According to PBEsol, AgF₆KSi in No. 216 has a ⟨ε_∞⟩ of 2.053, a long-wavelength index of refraction (isotropic average) of 1.433 and a double refraction (n_e − n_o) of 0.000.